DFT results

DFT (r2SCAN) run on NiCu5Ga2 [Pbam] finished: CIE 1976 lightness = 83, CIE a* = -2, CIELAB yellow-blue coordinate b* = 2, C* value in CIELAB color space = 3
DFT (r2SCAN) run on Y2Rh4Ga3Ge [P-4m2] finished: CIE 1976 lightness = 78, CIE a* = -2, CIELAB yellow-blue coordinate b* = 2, C* value in CIELAB color space = 3
r2SCAN+rVV10 run on SrIr [P63/mmc] finished: CIE 1976 lightness = 67, CIE a* = 4, CIELAB yellow-blue coordinate b* = 1, C* value in CIELAB color space = 5
DFT (r2SCAN) run on YMnCuGe2 [I-4m2] finished: CIE 1976 lightness = 74, CIE a* = 1, CIELAB yellow-blue coordinate b* = 3, C* value in CIELAB color space = 3
DFT (r2SCAN) run on ZrPd6Ag [P4/mmm] finished: CIE 1976 lightness = 80, CIE a* = -1, CIELAB yellow-blue coordinate b* = -3, C* value in CIELAB color space = 3
DFT (r2SCAN) run on Sr3Zn2Al4 [P-6m2] finished: CIE 1976 lightness = 77, CIE a* = 6, CIELAB yellow-blue coordinate b* = 9, C* value in CIELAB color space = 10
DFT (r2SCAN) run on YNi5B2 [Immm] finished: CIE 1976 lightness = 82, CIE a* = 1, CIELAB yellow-blue coordinate b* = 3, C* value in CIELAB color space = 3
DFT (r2SCAN) run on CaMg5 [Cmmm] finished: CIE 1976 lightness = 93, CIE a* = 0.00, CIELAB yellow-blue coordinate b* = 3, C* value in CIELAB color space = 3
r2SCAN+rVV10 run on La6P2NTe3 [C2/m] finished: CIE 1976 lightness = 58, CIE a* = -4, CIELAB yellow-blue coordinate b* = -3, C* value in CIELAB color space = 5
DFT (r2SCAN) run on Ca2PtSi3 [Fmmm] finished: CIE 1976 lightness = 69, CIE a* = -3, CIELAB yellow-blue coordinate b* = 0.00, C* value in CIELAB color space = 3
DFT (r2SCAN) run on TiRh2Pt [P4/mmm] finished: CIE 1976 lightness = 84, CIE a* = 3, CIELAB yellow-blue coordinate b* = -5, C* value in CIELAB color space = 6
DFT (r2SCAN) run on Ag5ZnGa6 [C2/m] finished: CIE 1976 lightness = 93, CIE a* = 0.00, CIELAB yellow-blue coordinate b* = 0.00, C* value in CIELAB color space = 0.00
r2SCAN+rVV10 run on Y6Bi2AsTe3 [C2/m] finished: CIE 1976 lightness = 62, CIE a* = -3, CIELAB yellow-blue coordinate b* = -4, C* value in CIELAB color space = 5
DFT (r2SCAN) run on PdPtGa2 [P21] finished: CIE 1976 lightness = 79, CIE a* = -4, CIELAB yellow-blue coordinate b* = 2, C* value in CIELAB color space = 5
DFT (r2SCAN) run on ScNiZn4 [Pmma] finished: CIE 1976 lightness = 78, CIE a* = 3, CIELAB yellow-blue coordinate b* = -2, C* value in CIELAB color space = 4
DFT (r2SCAN) run on Ca2CuGe6 [Amm2] finished: CIE 1976 lightness = 83, CIE a* = 0.00, CIELAB yellow-blue coordinate b* = 4, C* value in CIELAB color space = 4